Simulation summary

Crystal & Space group & System & Theory & Result \\
\hline
InGa2Te3 & Cm & sheet, 2 layers & HSE06+D3(BJ) & electron affinity 3.45 eV \\
V2Ta4C3 & P3m1 & Mn_{Ta} (site 3 of 4), site fraction 1/16 & r2SCAN+rVV10 & average DOS within approximately ±0.4 eV of the Fermi level 0.384 states/eV per atom; spin polarization P close to the Fermi level 6.90 %; highest spin moment of any atom 2.792 μ_B \\